| Formula | Space group | Case | Method | Total spin moment ms of the cell [Bohr magnetons] | Largest local magnetic moment (spin contribution) [Bohr magnetons] |
|---|---|---|---|---|---|
| AlCuCo | F-43m | Pd substituting for Cu, on 1 of 8 sublattice sites | LDA | 0.024 | 0.006 |